We ran B2GP-PLYP-D3(BJ)//ωB97X-D3(BJ) on the gas-phase ion-pair formation e⁻ + SiHF3 → SiF3⁺ + H⁻ + e⁻ (remark: not checked against measurements) and found that its E$_{th}$ (thermochemical, 0 K) is 12.77 eV.
When an As dangling bond (backed by one Al, one Ga and one In) with added OH near the interface of Al2O3 on As-terminated In0.5Ga0.5As(001) (0.8 Å from interface 2 on the In$_{0.5}$Ga$_{0.5}$As side, bottom As-terminated In$_{0.5}$Ga$_{0.5}$As(001) surface in contact with Al$_{2}$O$_{3}$) is calculated with HISS (remark: one site in one model; the defect moves or rebonds away from this site; the site was built around H, so may be tight; a lower structure may be missing; the passivant doesn't stay bonded at the defect; not checked against measurements), the passivation reaction energy (negative if exothermic) exchanging atoms with O2 molecules and H2 molecules (Fermi level at mid-gap of In0.5Ga0.5As) is -3.05 eV and the passivation reaction energy (negative if exothermic) from H2O, releasing 1/2 H2 (Fermi level at mid-gap of In0.5Ga0.5As) is -0.29 eV.
We ran ωB97M-V//ωB97X-D3(BJ) on dissociative electron attachment to gas-phase ZnFBr yielding ZnF⁻ + Br (remark: not checked against measurements) and found that its E$_{th}$ (thermochemical, 0 K) is 1.82 eV.
When a rhenium substitutional on gallium (Re$_\text{Ga}$) in wurtzite gallium nitride (P6$_{3}$mc) (spin-polarized, total moment 2 μB at charge state +2 and 1 μB at charge state +1) is calculated with HSE06 (remark: from an extrapolated curve; such barriers missed their lab check, and real ones can be far lower), the classical barrier for electron capture at charge state +2 (configuration-coordinate diagram) is 0.23 eV.
We ran harmonic transition-state theory on r²SCAN+rVV10//rev-vdW-DF2 on the reaction TaBr* + H* → Ta* + HBr* on N-terminated ε-TaN(10-11) (remark: the same calculation in rev-vdW-DF2 missed its lab check on barriers; a much lower path may exist; no saddle, and the path may rise further) and found that its log10 of the forward rate constant in s⁻¹ at 200 °C, per site at unit coverages is -33.0, its log10 of the forward rate constant in s⁻¹ at 300 °C, per site at unit coverages is -24.7, its log10 of the forward rate constant in s⁻¹ at 400 °C, per site at unit coverages is -18.8 and its log10 of the reverse rate constant in s⁻¹ at 300 °C, per site at unit coverages is 4.3.
When interstitial Rh in 4H-SiC (P63mc) (in its lowest form at each charge) is calculated with HSE06 (remark: not checked against measurements), the relaxation volume of the defect with charge 0 is 17.7 Å3, the strain derivative of the formation energy in charge state 0 under tensile biaxial strain in the (001) plane is -501 meV/%, the rate of change of the formation energy with uniaxial-stress tensile strain along [100], q = 0, lowest value over orientations is -221 meV/% and the rate of change of the formation energy with uniaxial-stress tensile strain along [100], q = 0, highest value over orientations is -157 meV/%.
When CaIn (Pm$\bar{3}$m) (r2SCAN-optimized geometry) is calculated with HSE06 + Boltzmann transport with a constant mean free path (remark: the same calculation in r2SCAN missed its lab check; the lattice has imaginary phonons at 295 K in one or more functionals; the mean Hall coefficient's sign depends on the scattering that is assumed), the ordinary Hall coefficient R$_{0}$ in the weak-field limit at 295 K (negative for electron-like carriers) is 0.812 ×10⁻¹⁰ m³/C.
When an O atom (bonded to 3 Ga; 2.98 Å from the defect) at an O vacancy (charge 0; the missing O was bonded to 3 Ga; nearest metals Ga at 1.5 Å, Ga at 1.8 Å, Ga at 2.1 Å, Ga at 3.2 Å and Ga at 3.5 Å) in indium gallium oxide (amorphous, 1 In per 5 Ga) is calculated with r2SCAN (remark: such values missed their lab check; a learned potential made the glass), the ¹⁷O NMR quadrupolar coupling parameter C_Q is 7.13 MHz and the EFG tensor asymmetry is 0.28.
When a parallel bilayer of MoS2 in AbA AbA stacking (under a vertical pressure of 4 GPa, sites lettered from the bottom, anions in capitals) is calculated with HSE06-D3(BJ) on r²SCAN+rVV10 geometries (remark: not checked against measurements; sensitive to the layer spacing, which this method didn't relax), the enthalpy relative to AbA BcB stacking is 248.99 meV per unit cell.
We ran RPBE//rev-vdW-DF2 on CHC/Co(0001) (remark: the same calculation in rev-vdW-DF2 missed its lab check) and found that its formation energy relative to CH$_{4}$(g) and H$_{2}$(g) is 3.20 eV.
When Zr-doped wurtzite AlN with Zr on 6.25% of cation sites and charge-compensating vacancies on 2.08% of cation sites ((0001) monodomain film, in-plane biaxial strain +1%, a single quasi-random Al$_{44}$Zr$_{3}$N$_{48}$ configuration) is calculated with PBEsol (remark: not checked against measurements), the piezoelectric stress coefficient e$_{33}$ is 2.38 C m⁻², the piezoelectric stress coefficient e$_{31}$ is -0.60 C m⁻², the piezoelectric stress coefficient e$_{15}$ is -0.24 C m⁻² and the effective thin-film piezoelectric coefficient e$_{31}$,f is -1.58 C m⁻².
When the hcp Ru(0001) / 7 atomic planes of Ta-terminated rock-salt TaN(111) / 3 atomic planes of hcp Ru(0001) / fcc Cu(111) junction (listed from the bottom up, matched at 12:9:12:13 surface cells, strained by up to 1.4%, each crystal's close-packed rows turned from the last one's by 30° then 30° then 16°) is calculated with PBEsol + Landauer transport (remark: the same calculation in r2SCAN missed its lab check on sharp joins of pure metals; an idealized interface; a lower structure may exist), the Sharvin-corrected specific resistance is 2.06 fΩ m², the mean probability of electron backscattering into the lower Ru for incidence from that side is 79.2 %, the R̄ (incident from top Cu) is 67.8 % and the Landauer conductance per unit area is 0.3568 ×10¹⁵ S/m².